Simulation summary

1,2,4-triazole adsorbed on amorphous Al2O3 with 7.2 OH per nm², coverage 0.90 per nm², intact by ωB97M-V//r2SCAN+rVV10 (remark: not checked against measurements; one small patch, and a learned potential made the glass; the surface is metastable, as it has a lower form) -> ΔE_ads (negative means binding) -1.54 eV
gas-phase ion-pair formation e⁻ + GeMeCl → GeCl⁺ + CH3⁻ + e⁻ by PBE0-D3(BJ)//ωB97X-D3(BJ) (remark: not checked against measurements) -> 0 K thermochemical limit for the reaction 10.15 eV
LiIrIn₂ (space group Fm-3m), r2SCAN-optimized geometry by r2SCAN + spin-orbit coupling -> areal ballistic conductance for transport normal to the (001) plane 0.735 ×10¹⁵ S/m², areal ballistic conductance for transport normal to the (110) plane 0.730 ×10¹⁵ S/m², areal ballistic conductance for transport normal to the (111) plane 0.746 ×10¹⁵ S/m²
IrSi (space group Pnma), self-supporting film (orientation (100), thickness 1.11 nm), 12 atomic planes, both surfaces ending in Si 1.00 Å above the adjacent Ir plane as cut by RPBE on rescaled r2SCAN geometries (remark: not checked against measurements) -> formation energy per atom relative to the parent bulk crystal at 0 K 0.376 eV per atom, energy relative to bulk, normalised to the nominal surface area (T = 0 K) 2.32 J m⁻²